First-principles data

| compound | symmetry | case | method | remark | result |
|---|---|---|---|---|---|
| zinc gallium tin oxide ZnGa2SnO6 | P-3m1 | - | LDA | - | calculated gap between filled and empty levels 0.000 eV |
| In2Ga6P7As | Cm | neutral P monovacancy (site 5 of 5), 32-atom cell | r2SCAN+D3(BJ) | - | calculated gap between filled and empty levels 0.000 eV |
| cubic GaSb | - | Te replacing Ga, 1 in 16 | r2SCAN+rVV10 | - | calculated gap between filled and empty levels 0.000 eV |
| InSiTe3 | P-31m | Tl substituting for Si, 25% Tl | HSE06+D3(BJ) | - | calculated gap between filled and empty levels 0.000 eV |
| ordered Ge0.75Si0.25 | Pmc2_1 | neutral Ge monovacancy (site 2 of 3), 32-atom cell | MS1 | doubtful: a label or description may not fit the structure that was computed | calculated gap between filled and empty levels 0.000 eV |
| In3Ga5P8 | Cm | Ge substituting for Ga (site 2 of 5), 1 in 15 | AM05 | - | calculated gap between filled and empty levels 0.000 eV |
| silver mercury thallium sulfide AgHg2TlS4 | I-42m | Cu replacing Ag, 1 in 4 | r2SCAN | - | calculated gap between filled and empty levels 0.000 eV |
| Sn7Ge9 | P1 | Al substituting for Ge (site 9 of 9), 1 in 18 | LDA | - | calculated gap between filled and empty levels 0.000 eV |
| lithium manganese oxide Li3MnO4 | Pmn2_1 | F replacing O (site 1 of 3), 12.5% F | PBEsol | - | calculated gap between filled and empty levels 1.113 eV |
| Ga4Al2AsSb5 | P1 | B replacing Ga (site 2 of 4), 1 in 12 | r2SCAN | - | calculated gap between filled and empty levels 0.104 eV |
| Cu3P2O8 | R3 | Si replacing P (site 2 of 2), 1 in 4 | HSEsol | not the ground state | calculated gap between filled and empty levels 0.382 eV; net spin moment of the cell 5 μB; largest spin moment on one atom 0.770 μB |
| Ge | P4_32_12 | substitutional Mn impurity (site 1 of 2), 1 in 48 | LDA | - | calculated gap between filled and empty levels 0.000 eV |
| ruthenium silver bismuth oxide RuAgBi2O6 | R3 | neutral Bi monovacancy (site 2 of 2), 30-atom cell | TPSSh | doubtful: the moment doesn't fit the electron count, so bands are partly filled on this k-mesh | calculated gap between filled and empty levels 0.000 eV; net spin moment of the cell 3.5 μB; largest spin moment on one atom 1.707 μB |
| lead tin selenide PbSnSe2 | P-1 | - | HSE06 | - | calculated gap between filled and empty levels 0.175 eV |
| hafnium palladium silicide HfPdSi | Pnma | neutral Si-on-Pd antisite defect, 24-atom cell | HSE06 | - | calculated gap between filled and empty levels 0.000 eV |
| intermetallic Rb2AuBi | Cmcm | Pt replacing Au, 1 in 8 | PBE0 | - | calculated gap between filled and empty levels 1.181 eV; net spin moment of the cell 1 μB; largest spin moment on one atom 0.289 μB |
| VB2F8 | C2/m | neutral B monovacancy, 33-atom cell | HSE06+D3(BJ) | - | calculated gap between filled and empty levels 0.060 eV; net spin moment of the cell 6 μB; largest spin moment on one atom 2.281 μB |
| copper indium aluminum oxide Cu4In3AlO8 | C2/m | neutral native O interstitial, 32-atom cell | HSE06 | - | calculated gap between filled and empty levels 0.703 eV; net spin moment of the cell 2 μB; largest spin moment on one atom 0.512 μB |
| In6AsSb5 | C2 | Sn replacing As, 1 in 4 | PBEsol | - | calculated gap between filled and empty levels 0.000 eV |
| Chevrel-phase Mo3Se4 | - | Te replacing Se (3-fold site), 3.12% Te | LDA | - | calculated gap between filled and empty levels 0.000 eV |
| HgZn3Se3Te | P3m1 | neutral O interstitial, 32-atom cell | HSE06 | - | calculated gap between filled and empty levels 0.000 eV |
| rhombohedral BaTiO3 | - | Ge replacing O, 1 in 21 | PBEsol | - | calculated gap between filled and empty levels 0.486 eV |
| stannite Cu2CdSnTe4 | - | - | B1WC | - | calculated gap between filled and empty levels 0.644 eV |
| Cd2Hg2SeTe3 | Pm | Br replacing Se, 25% Br | PBEsol | - | calculated gap between filled and empty levels 0.000 eV |